{"formula": "near-interfacial germanium vacancy in a SiO2/Si0.75Ge0.25 heterostructure ((110) orientation, Si0.75Ge0.25 strained to match Si)", "case": "4.6 Å inside the Si0.75Ge0.25 layer from interface no. 2, 4-fold Si coordination", "xc": "DFT (r2SCAN)", "remark": "one site in one model; a metastable level in HSE06; the defect moves or rebonds away from this site; a nearby site is lower; a lower state of another sort isn't counted; the same calculation in HSE06 missed its lab check", "(+1/0) charge transition level above the VBM of Si0.75Ge0.25 [eV]": 0.26}
{"formula": "N on Si's site with added H near the interface of pseudomorphic Si0.75Ge0.25 on Si(001)", "case": "0.3 Å into the Si0.75Ge0.25 from interface 1", "xc": "TASK", "remark": "one site in one model; one charge is only metastable; the passivant doesn't stay bonded at the defect; the same calculation in HSE06 missed its lab check", "(+1/0) charge transition level above the VBM of Si0.75Ge0.25 [eV]": -0.66, "(0/-1) charge transition level above the VBM of Si0.75Ge0.25 [eV]": 1.18}
{"formula": "Ge vacancy near the interface of HfO2/SiO2 on Si0.75Ge0.25(001) pseudomorphically strained to Si", "case": "1.7 Å toward the Si0.75Ge0.25 interior from interface 4, at the lower (001) face of Si0.75Ge0.25 against SiO2, 4 Si neighbour shell", "xc": "DFT (r2SCAN)", "remark": "one site in one model; one charge is only metastable; the defect moves or rebonds away from this site; includes a wider rearrangement of the stack; the same calculation in HSE06 missed its lab check", "(+1/0) charge transition level above the VBM of Si0.75Ge0.25 [eV]": -1.13, "(0/-2) charge transition level above the VBM of Si0.75Ge0.25 [eV]": 0.96, "(-1/-2) charge transition level above the VBM of Si0.75Ge0.25 [eV]": 0.97}